Calculated properties

When a ZnSnAs2(101) (I-42d)/ZnGeAs2(101) (I-42d) junction, fit 2 is calculated with r²SCAN+rVV10, the interface separation work (W_sep) is 1.68 J/m², the minimum distance across the interface is 2.42 Å and the interface dipole energy is -0.06 eV. When a Si(100) (Fd-3m)/CdSe(100) (F-43m) junction is calculated with r²SCAN+rVV10, the interface separation energy is 1.58 J/m², the minimum interfacial distance is 2.28 Å and the interface dipole potential is -0.48 eV. We ran r²SCAN+rVV10 on a Pd7Se2(001) (P2_1/c)/GaAs(110) (F-43m) junction (remark: this method failed a lab check: work of separation) and found that its interface separation energy is 1.65 J/m². We ran r²SCAN+rVV10 on P-6m2 NbN(10-10) on I-42d CuAlTe2(110) (remark: this method failed a lab check: work of separation) and found that its interface separation energy is 0.68 J/m². When a HfZrO4(101) (P-1) [baddeleyite (-101)]/ZnO(10-10) (P6_3mc) junction is calculated with r²SCAN+rVV10, the interface separation energy is 1.86 J/m², the minimum interfacial distance is 1.98 Å and the interface dipole potential is 0.40 eV. When a Bi2Se3(0001) (R-3m)/CuSbS2(001) (Pnma) junction is calculated with r²SCAN+rVV10, the interface separation energy is 0.37 J/m², the minimum interfacial distance is 3.31 Å and the interface dipole potential is 0.65 eV. We ran r²SCAN+rVV10 on a ZnTiO3(0001) (R-3)/SrCaSi(100) (Pnma) junction and found that its interface separation energy is 2.31 J/m², its minimum interfacial distance is 2.39 Å and its interface dipole potential is 1.57 eV. When Co(0001) on Ni2Si(101) (Co2Si structure) is calculated with r²SCAN+rVV10 (remark: this method failed its lab check), the work of interfacial separation per unit area is 4.00 J/m², the work of adhesion (limited to the metal's work of cohesion) is 4.00 J/m² and the Young contact angle θY is 55 °. We ran r²SCAN+rVV10 on a Ga2Te5(100) (I4/m)/CaMg2Sb2(0001) (P-3m1) junction and found that its interface separation energy is 0.35 J/m², its minimum interfacial distance is 2.89 Å and its interface dipole potential is 0.54 eV. We ran r²SCAN+rVV10 on WSi2(001) with a Sc(0001) overlayer (remark: this method failed its lab check) and found that its work of interfacial separation per unit area is 4.09 J/m², its work of adhesion (limited to the metal's work of cohesion) is 3.00 J/m² and its Young contact angle θY is 0 °. We ran r²SCAN+rVV10 on Ti(0001) on IrO2(110) (rutile structure) (remark: this method failed its lab check) and found that its work of interfacial separation per unit area is 6.00 J/m², its work of adhesion (limited to the metal's work of cohesion) is 4.81 J/m² and its Young contact angle θY is 0 °. We ran r²SCAN+rVV10 on β-gallia-structured Al2O3(100) with a Cu(001) overlayer (remark: this method failed a lab check: a work of adhesion's change between two substrates) and found that its work of interfacial separation per unit area is 0.62 J/m², its work of adhesion (limited to the metal's work of cohesion) is 0.62 J/m² and its Young contact angle θY is 134 °. In experiments on Cu on Al2O3 (α), the work of adhesion is 0.475 J/m² (solid metal, hydrogen atmosphere, high temperature, contact angle).